Calculated properties

the formation of adsorbed carbon and boron atoms from BC adsorbed on Ru(10-15) was studied in rev-vdW-DF2 (remark: this method missed its lab check), where its barrier height from the adsorbed reactant to the transition state equals 1.08 eV.
the surface dissociation step SiH2SiH2(ad) → 2 SiH2(ad) on molybdenum(111) was studied in rev-vdW-DF2 (remark: this method missed its lab check; the barrier may be too low, as DFT didn't follow the whole path; the saddle is mainly another motion than the bond's breaking), where its barrier height from the adsorbed reactant to the transition state equals 0.66 eV.
Within rev-vdW-DF2, the reaction Rh(CH3C(O)CHC(CH2)O)(cod)* → Rh(cod)* + CH3C(O)CHC(CH2)O* on Rh(111) (cod: 1,5-cyclooctadiene) (remark: this method missed its lab check) is found to have a barrier height from the adsorbed reactant to the transition state of 0.34 eV.
the CH3NH* fragmentation step giving CH3* + NH* on an Ir(111) slab was studied in optB88-vdW//rev-vdW-DF2 (remark: the same calculation in rev-vdW-DF2 missed its lab check), where its barrier height from the adsorbed reactant to the transition state equals 1.72 eV.